Formula, Case, Theory, Remark, "EB(C 1s) (adsorbate-free surface E_vac = 0, calibrated to one experimental line) [eV]"
"hydroxyl-covered m-HfO2(-111) with terminal OH at 2.3/nm², bridging OH at 2.3/nm² and H2O at 2.3/nm²", "C atom (in C6H18N3Sn; bonded to 3 H and N; one of 6 alike) of the adsorbed product of the step O-H* + Sn(NMe2)4 → O-Sn(NMe2)3* + HNMe2, coverage 0.76 per nm²", r2SCAN ΔSCF on r2SCAN+rVV10 geometries, "its lab check passed, but had no case like this; the product may have lower forms", 289.86
"dried amorphous SiO2 substrate with exposed, strained silicon sites and 1.4 × 10¹⁴ free OH groups per cm²", "C atom (bonded to 3 H and N; one of 10 alike) of intact adsorbed Ta(NMe2)5, coverage 0.69 per nm²", HSE06 ΔSCF on r2SCAN+rVV10 geometries, "its lab check passed, but had no case like this; one small patch, and a learned potential made the glass; the surface is metastable, as it has a lower form; at best metastable, as a reacted form is lower", 291.76